## CaRe4Si2 [Pnnm]
r2SCAN meta-GGA results
net moment: 0.00 μB/atom

## NiZnAl4 [R-3m]
DFT (PBEsol) results
net moment: 0.00 μB/atom

## CrFe$_{2}$O$_{6}$V [R3, rhombohedral]
r²SCAN+U results
net moment: 0.00 μB/atom

## C$_{7}$K$_{2}$N [P3m1, trigonal]
r2SCAN meta-GGA results
net moment: 0.00 μB/atom

## Ge$_{4}$Ni$_{3}$Zn$_{4}$ [P$\bar{4}$3m, cubic]
r2SCAN meta-GGA results
net moment: 0.00 μB/atom

## K3TaS4 [R3m]
r²SCAN+rVV10 results
net moment: 0.00 μB/atom

## BeGeN$_{2}$ [Pna2$_{1}$, orthorhombic]
HSE06 hybrid DFT results
net moment: 0.00 μB/atom

## BaTaO3 [Pm-3m]
r²SCAN+rVV10 results
net moment: 0.00 μB/atom

## NiGe [P-62m]
r2SCAN meta-GGA results
net moment: 0.00 μB/atom

## Ni2In-type CaF$_{2}$
r2SCAN meta-GGA results
net moment: 0.00 μB/atom

## As$_{2}$MgP$_{2}$ [P4$_{1}$2$_{1}$2, tetragonal]
r²SCAN+rVV10 results
net moment: 0.00 μB/atom

## Sr8Zr2Ta19Fe14Co2Ir5Ge5Sb16S8 [Imm2]
r2SCAN meta-GGA results
net moment: 0.00 μB/atom

## NaAl2GeAs [P3m1]
r²SCAN+rVV10 results
net moment: 0.00 μB/atom

## Ni5O8 [P2/m]
r²SCAN+U results
net moment: 0.00 μB/atom

## CaMg$_{2}$P$_{2}$ [P6$_{3}$/mmc, hexagonal]
r2SCAN meta-GGA results
net moment: 0.00 μB/atom

## Bi2AlRh3 [P-62m]
rev-vdW-DF2 results
net moment: 0.00 μB/atom

## C$_{4}$TaTi$_{2}$V [P6$_{3}$/mmc, hexagonal]
r2SCAN meta-GGA results
net moment: 0.00 μB/atom

## FOSc [P2$_{1}$/m, monoclinic]
r2SCAN meta-GGA results
net moment: 0.00 μB/atom

## AlIrOsSi$_{3}$ [Aea2, orthorhombic]
r2SCAN meta-GGA results
net moment: 0.00 μB/atom

## Ba$_{2}$FeS$_{5}$Sb [Pnma, orthorhombic]
r²SCAN+rVV10 results
net moment: 0.00 μB/atom

## PtZn$_{4}$ [Im$\bar{3}$m, cubic]
r2SCAN meta-GGA results
net moment: 0.00 μB/atom

## B$_{2}$Ca$_{3}$O$_{6}$ [Pnnm, orthorhombic]
r2SCAN meta-GGA results
net moment: 0.00 μB/atom

## GeH$_{3}$Rb [R3m, rhombohedral]
r²SCAN+rVV10 results
net moment: 0.00 μB/atom

## Cs$_{2}$Te$_{3}$ [Immm, orthorhombic]
HSE06 hybrid DFT results
net moment: 0.00 μB/atom

## NaSe$_{2}$Ta [P6$_{3}$/mmc, hexagonal]
r2SCAN meta-GGA results
net moment: 0.00 μB/atom

## Fe$_{3}$Te [Pmmn, orthorhombic]
r2SCAN meta-GGA results
remark: the magnetic order is undecided
net moment: 2.05 μB/atom

## InRu$_{2}$Ta [Fm$\bar{3}$m, cubic]
r²SCAN+rVV10 results
net moment: 0.00 μB/atom

## NNbO$_{2}$Sr [Ima2, orthorhombic]
r²SCANh results
net moment: 0.00 μB/atom

## Ni$_{16}$Si$_{7}$Ti$_{6}$ [Fm$\bar{3}$m, cubic]
r2SCAN meta-GGA results
net moment: 0.00 μB/atom

## Ni$_{2}$Os$_{4}$Sc$_{3}$ [C2/m, monoclinic]
r2SCAN meta-GGA results
net moment: 0.00 μB/atom

## CuHf$_{2}$ScTe$_{2}$Ti$_{3}$ [Amm2, orthorhombic]
r²SCAN+rVV10 results
net moment: 0.00 μB/atom

## BaLi$_{2}$O$_{8}$W$_{2}$ [C2/c, monoclinic]
r2SCAN meta-GGA results
net moment: 0.00 μB/atom